Simulation summary

tetragonal tin zinc oxide (SnZnO₂) (P4mm) by r2SCAN+rVV10 -> calculated band gap 1.66 eV
caesium silver antimony bromide double perovskite by LAK (remark: doubtful: it includes the strain energy of another functional's geometry) -> enthalpy of formation -1.41 eV per atom